Crystal, Symmetry, Case, Method, Remark, Result, expt.
indium gallium antimonide InGa₃Sb₄, "R3m, no. 160", P = 2 GPa, PBE, -, lattice parameter a 4.407 Å; c lattice constant 43.22 Å; crystal density 5.557 g/cc; average distance from each atom to its closest neighbor 2.672 Å; minimum distance from Ga to its nearest neighbors 2.648 Å; first-shell Ga bond distance (max.) 2.682 Å, -
MgCdGe₂P₄, "I4̄, no. 82", -, PBEsol, -, hole conductivity effective mass (directional harmonic mean) 0.247 m0, -
CaF2-type nickel disilicide, -, P = 1.5 GPa, PBE, -, electronic density of states near the Fermi level (within about 0.2 eV) 0.296 states/eV per atom; Fermi-surface average of vF 6.857 10⁵ m/s, -
hafnium zirconium oxide HfZr₄O₁₀, "I4/m, no. 87", "+1.5% biaxial strain in (100), no Poisson relaxation", PBE, -, ΔE vs. the undeformed cell 8.914 meV/atom; average in-plane stress (tensile positive) 8.297 GPa, -
Al₄PAs₂Sb, "Cm, no. 8", -, PBE+D3(BJ), -, calculated min. direct gap 1.025 eV, -
GeSi₂N₄, "Cc, no. 9", -2% (001) biaxial strain, GFN1-xTB (tight binding), -, ΔE vs. the undeformed cell 9.750 meV/atom; average in-plane stress (tensile positive) -7.338 GPa, -
TaReS4, P-6m2, at 6 GPa, MS2, -, electronic density of states near the Fermi level (within about 0.2 eV) 0.680 states/eV per atom, -
BaCaTi2O6, I4mm, -, rigid-ion Morse (force field), doubtful: it relaxed to a cell whose proportions differ from the given one's by over 8%, atomic volume 12.2 Å3/atom, -
GaSe (gallium selenide), -, atomically thin sheet, r2SCAN, -, IP 6.05 eV, -
ScTaO₄ (scandium tantalate), "I4̄m2, no. 119", -, PBE, -, crystal density 5.965 g/cc; average distance from each atom to its closest neighbor 2.006 Å; lattice parameter a 3.955 Å; c lattice constant 10.32 Å; average distance from the Sc site to its 4 nearest neighbors 2.064 Å, -
hafnium zirconium titanium silicide HfZr₂TiSi₈, "Cm, no. 8", -, PET-MAD-S 1.6 (machine-learned potential), -, atomic volume 16.0 Å3/atom, -
GeSi₇, "P4̄m2, no. 115", "-3% biaxial strain in (001), no Poisson relaxation", PBE0, -, calculated min. direct gap 1.988 eV, -
AlB2-type hafnium diboride, -, -, PW91, -, electronic density of states near the Fermi level (within about 0.2 eV) 0.093 states/eV per atom, -
LaTi₂SbO₆, "Cm, no. 8", -, LDA, doubtful: it includes the strain energy of another functional's geometry, ΔHf -2.94 eV per atom, -
baddeleyite-type hafnia, -, -, PW91, doubtful: it includes the strain energy of another functional's geometry, ΔHf -3.54 eV per atom, "formation enthalpy = -1144.7 kJ/mol (monoclinic, 298 K)"
WSe3, P4/ncc, -1.5% biaxial strain in the (001) plane, PET-MAD-S 1.6+D3(BJ) (machine-learned potential), doubtful: it relaxed to a cell whose proportions differ from the given one's by over 8%, ΔE vs. the undeformed cell 5.606 meV/atom; average in-plane stress (tensile positive) -2.166 GPa, -
magnesium cadmium zinc oxide MgCdZn₂O₄, "Amm2, no. 38", [010] axis strained uniaxially by +1.6%, GW (G0W0 from PBE), -, calculated min. direct gap 1.718 eV, -
tungsten molybdenum telluride WMoTe₄, "P6̄m2, no. 187", "+4.5% biaxial strain in (0001), no Poisson relaxation", WC, -, hole conductivity effective mass (directional harmonic mean) 1.063 m0, -
In4PBi3, Amm2, +1% uniaxial strain along [010], PBE, -, electronic density of states near the Fermi level (within about 0.2 eV) 0.446 states/eV per atom, -
lead hafnium zirconium oxide Pb₂HfZrO₆, "P4/mmm, no. 123", -, SevenNet-l3i5 (machine-learned potential), -, min. optical phonon freq. at Γ (imag. as negative) -124.6 cm^-1, -
ZnGe₂O₃, -, atomically thin sheet, PBE, -, hole conductivity effective mass (directional harmonic mean) 3.299 m0, -
lanthanum gold silver antimonide La₂AuAgSb₄, "P4̄m2, no. 115", -, vdW-DF-cx+U, -, electronic density of states near the Fermi level (within about 0.2 eV) 0.279 states/eV per atom, -
MoGeSi, "I4mm, no. 107", +1.6% (001) biaxial strain, RPBE, -, ΔE vs. the undeformed cell 8.505 meV/atom; average in-plane stress (tensile positive) 5.842 GPa, -
B31 nickel monosilicide, -, -, PBEsol, -, electronic density of states near the Fermi level (within about 0.2 eV) 0.265 states/eV per atom; Tm 1258 K, "melting point = 992 °C, or 1265 K (MnP type)"